First-principles data

[DFT (r2SCAN)] orthorhombic TiIrCu in Cmcm: wavelength at the reflectance minimum = 480 nm, dip reflectivity R_dip = 51 %
[DFT (r2SCAN)] tetragonal Sc₅Ni₂Te in I4/mcm: wavelength at the reflectance minimum = 510 nm, dip reflectivity R_dip = 42 %
[DFT (r2SCAN)] MgRhPtAl in F-43m: wavelength at the reflectance minimum = 430 nm, dip reflectivity R_dip = 37 %
[DFT (r2SCAN)] tetragonal Sc₄Pt₅Al in P4/mmm: wavelength at the reflectance minimum = 400 nm, dip reflectivity R_dip = 20 %